* aluminum nitride (AlN), B_Al–Li_Al, charge -2, atom: Li with 4 N at 2.01 to 2.12 Å, part of the defect: r2SCAN net Bader charge on Li in the ground state 0.83 e